Computed values

Crystal	Space group	Functional	Remark	Formation energy from the elements [eV per atom]
NbAlRu	Pmma, #51	DFT-PBEsol	-	-0.30
Ti4FeAu3	P4/mmm, #123	DFT-r2SCAN	-	-0.33
La3Pt2N3P2	I4/mmm	MS-PBEl	doubtful: it includes the strain energy of another functional's geometry	-1.07
Hg3Zn3SSe5	P3m1, #156	PET-MAD-S 1.6 (machine-learned potential)	-	-0.53
cyanobenzene (C7H5N)	Pc, #7	DFT (LDA)	doubtful: it includes the strain energy of another functional's geometry	0.18
Co4CuAl5	P4/mmm, #123	MS-PBEl	doubtful: it includes the strain energy of another functional's geometry	-0.57
Pd3Ni3GeSi5	P4mm, #99	SCAN	doubtful: it includes the strain energy of another functional's geometry	-0.43
zinc thioaluminate (ZnAl2S4)	P-3m1, #164	r²SCAN+D3(BJ)	-	-1.12
Ba2CaAs2	Ibam	DFT-HSE06	-	-1.28
Mg4RhPdGe2	P-6m2, #187	PET-OMat-S (machine-learned potential)	-	-0.46
Ti4InGeN2	P-6m2, #187	optB88-vdW	doubtful: it includes the strain energy of another functional's geometry	-1.25
MnPb3S2Te2	R-3m, #166	PET-OMat-S (machine-learned potential)	-	-0.37
bismuth tetroxide (BiO2)	I41/amd, #141	DFT-HSE06	doubtful: it includes the strain energy of another functional's geometry	-0.82
LuCoC2	P4/nmm	PET-OMat-S (machine-learned potential)	-	-0.37
HgPbMg2Te4	C2/m, #12	DFT-r2SCAN	-	-0.59
Mn2PdNiSb2	R3m, #160	MACE-MPA-0 (machine-learned potential)	-	-0.25
DyCoAl2	Cmcm, #63	PET-OMat-S (machine-learned potential)	-	-0.54
TaV2W2Si10	I4/mmm, #139	DFT-PBEsol	-	-0.49
Zr2PtS2Se4	P3m1	PET-OMat-S (machine-learned potential)	doubtful: it includes the strain energy of another functional's geometry	-1.09
Li4CoN2	Immm, #71	DFT-r2SCAN	-	-0.39
Pt2CuZn	Pmmm	PET-OMAD-S (machine-learned potential)	-	-0.36
Ag2ZnSi2	C2/m, #12	RPA@r²SCAN	-	0.33
Ba2TaGeO6	P4/mmm, #123	DFT-r2SCAN	-	-2.78
KSrHgSb	P-43m, #215	PBEsol+D3	doubtful: it includes the strain energy of another functional's geometry	-0.65